* clean Ru(0001), diethyl disulfide adsorbed, surface cell area 1.01 nm²: r²SCAN+rVV10 nearest-neighbor distance from the molecule's H to surface Ru 2.16 Å, net Bader charge of the adsorbed molecule 0.00 e